Computed values

SiGe (F-43m) with Al on 1.56% of the Si sites (3.7×10²⁰ cm⁻³), ordered alloy, periodic array of neutral dopants, at the undoped r2SCAN lattice, no spin-orbit coupling / TASK on r2SCAN geometries (remark: the same calculation in HSE06 missed its lab check) / theoretical change in Eg with doping (host-like valence edge to host-like conduction edge) -0.036 eV
bare (001) surface of C54-TiSi₂, B atom (bonded to 4 H and B, and to Ti of the surface) of intact adsorbed B2H6, adsorbate coverage of 0.64 per nm² / r2SCAN ΔSCF on r2SCAN+rVV10 geometries (remark: its lab check passed, but had no case like this; the thin slab distorts; the surface is metastable, as it has a lower form; at best metastable, as a reacted form is lower) / B 1s XPS peak position on a Fermi-referenced binding-energy scale calibrated with one measured line 189.90 eV
amorphous AlOF, reaction Al* + 3 F* + Zn(C2H5)2(g) → Al vacancy + AlF2(C2H5)(g) + ZnF(C2H5)(g) at a top Al atom (originally bonded to 4 F and 2 O), in a rebuilt form of the surface, 1.39 nm² cell / RPBE//r2SCAN+rVV10 (remark: r2SCAN+rVV10 missed its lab check on which materials etch; one site of one small amorphous model) / overall reaction energy per removed atom 3.50 eV
CCN* on Ir(211) / r2SCAN+rVV10//rev-vdW-DF2 (remark: the same calculation in rev-vdW-DF2 missed its lab check) / formation energy relative to CH₄(g), NH₃(g) and H₂(g) 3.74 eV